Simulation summary

Crystal & System & Functional & Remark & Result \\
\hline
loss of one O atom from adsorbed MoOCl4 to the Mo(110) surface, leaving MoCl4* and O* & - & harmonic transition-state theory on r2SCAN+rVV10//rev-vdW-DF2 & the same calculation in rev-vdW-DF2 missed its lab check on barriers; the saddle has no imaginary mode on a rigid slab; it probably has a faster way to split; further bonds break past the saddle & log₁₀ of the forward rate constant k_f (s⁻¹) at 200 °C 10.4; log₁₀ of the forward rate constant k_f (s⁻¹) at 300 °C 10.8; log₁₀ of the forward rate constant k_f (s⁻¹) at 400 °C 11.0; log10 of the reverse rate constant in s⁻¹ at 300 °C, per site at unit coverages 0.7; log₁₀ of the surface reaction probability per collision from the gas phase at 300 °C 0.0 \\
reaction CH3C(CH2)C(CH3)CH2O* → dmbd* + O* on Ru(10-15) & dmbd: 2,3-dimethylbutadiene & harmonic transition-state theory on r2SCAN+rVV10//rev-vdW-DF2 & the same calculation in rev-vdW-DF2 missed its lab check on barriers & log₁₀ of the forward rate constant k_f (s⁻¹) at 200 °C 5.0; log₁₀ of the forward rate constant k_f (s⁻¹) at 300 °C 6.4; log₁₀ of the forward rate constant k_f (s⁻¹) at 400 °C 7.4; log10 of the reverse rate constant in s⁻¹ at 300 °C, per site at unit coverages -6.7 \\